{"compound": "cobalt tetraphosphide", "space_group": "Immm, No. 71", "system": "at 6 GPa", "method": "PW91", "density of states within about 0.2 eV of the Fermi level [states/eV per atom]": 0.500}